crystal, space group, case, method, result
CuRh8, "I4/mmm, no. 139", under an applied pressure of 16 GPa, GFN1-xTB (tight binding), V/N 13 Å³/atom
HfN2VW2, "Amm2, no. 38", -, MACE-MPA-0 (machine-learned potential), lowest ω_opt(Γ) (< 0 if imaginary) -79.40 cm-1
GeMg4O8Si, "F-43m, no. 216", +0.75% (001) biaxial strain, r2SCAN, calculated Eg 4.7 eV
BrCl4InK4, "Cm, no. 8", +1.2% (001) biaxial strain, AM05, calculated lowest direct bandgap 3.308 eV